Computed values

ordered Ta0.5Nb0.5C (11-20) (space group R3m), 9.3 Å thick layer | HSE12s+SOC | work function Φ 3.94 eV